Calculated properties

* AgSeS in No. 160: r²SCAN mean atomic volume 22.9 Å3/atom
* Sr<sub>2</sub>MgZn<sub>3</sub>Si<sub>4</sub> in No. 115: r²SCAN Drude plasma energy ħΩ_p 4.64 eV, r.m.s. Fermi speed 9.34 ×10⁵ m/s, ρ<sub>0λ</sub> product 23.3 ×10⁻¹⁶ Ω m², smallest principal plasma frequency 1.48 eV, maximum plasma frequency 5.59 eV, electrical resistivity times electron mean free path (ρ·λ) for transport along the best axis 16.4 ×10⁻¹⁶ Ω m²
* Ca<sub>2</sub>Rh<sub>2</sub>Sn in No. 127, Mössbauer hyperfine parameters of 119Sn: r²SCAN Sn isomer shift δ (vs. CaSnO<sub>3</sub> or SnO<sub>2</sub>) 1.67 mm/s, quadrupole splitting (QS) at the Sn site -0.71 mm/s, V<sub>zz</sub> at the Sn nucleus 8.57 ×10²¹ V/m², (V<sub>xx</sub> − V<sub>yy</sub>)/V<sub>zz</sub> at the Sn site 0.00
* Chevrel phase CdMo<sub>6</sub>S<sub>8</sub>: r²SCAN average Bader volume of Cd 19.3 Å^3, average Bader volume of Mo 13.2 Å^3, average Bader volume of S 22.4 Å^3
* TlPtH<sub>2</sub>Cl<sub>8</sub> in No. 12: r2SCAN+rVV10 average Bader volume of Tl 25.0 Å^3, average Bader volume of Pt 14.1 Å^3, average Bader volume of H 3.0 Å^3, average Bader volume of Cl 28.8 Å^3
* Fr2Ba2(CO3)3 in I213: r²SCAN V<sub>zz</sub> at the C nucleus 2.96 ×10²¹ V/m², (V<sub>xx</sub> − V<sub>yy</sub>)/V<sub>zz</sub> at the C site 0.02
* RbAgIrF6 in C2: HSE theoretical VBM–CBM gap 2.13 eV
* Rh<sub>2</sub>AgB in No. 164: r²SCAN C<sub>11</sub> 176 GPa, C<sub>12</sub> 123 GPa, C<sub>13</sub> 164 GPa, C<sub>33</sub> 243 GPa, C<sub>44</sub> 55.3 GPa, C<sub>14</sub> -4.4 GPa